When an In atom (bonded to 4 O; to 5 O without the defect; 2.21 Å from the defect) at an O vacancy (charge +2; the missing O was bonded to 1 In, 1 Ga and 2 Zn; nearest metals Zn at 2.1 Å, In at 2.2 Å, Zn at 2.3 Å, Ga at 2.6 Å and Ga at 3.6 Å) in a-InGaZnO4 cooled at a rate of 3 × 10¹² K/s is calculated with HSE06 on r2SCAN geometries (remark: such values missed their lab check, which had only other elements; a learned potential made the glass; includes a lasting rearrangement of the glass; the sign means little, as η is near 1), the ¹¹⁵In quadrupolar coupling constant C_Q is 218 MHz.